Computed values

With DFT-r2SCAN, we obtain for a phosphorus substitutional on tellurium (PTe) in cadmium telluride (global-minimum configuration found for each charge state) (remark: not checked against measurements) an isotropic elastic dipole in charge state -1 with the Fermi level at the VBM (positive for lattice expansion) of -6.0 eV.
Calculations on an iron substitutional on aluminum (FeAl) in aluminum arsenide (global-minimum configuration found for each charge state) with DFT-HSE06 (remark: not checked against measurements) yield a principal value of the isotropic elastic dipole tensor, P, for q = 0 (positive = expansive) of 0.0 eV.
Calculations on Ge on B's site in cubic BAs (F-43m) (in its lowest form at each charge) with DFT-HSE06 (remark: not checked against measurements) yield a principal value of the isotropic elastic dipole tensor, P, for q = 0 (positive = expansive) of 14.1 eV.
With DD-r2SCAN, we obtain for a selenium substitutional on phosphorus (SeP) in gallium phosphide (global-minimum configuration found for each charge state) (remark: not checked against measurements) an isotropic elastic dipole in charge state +1 with the Fermi level at the VBM (positive for lattice expansion) of 4.2 eV.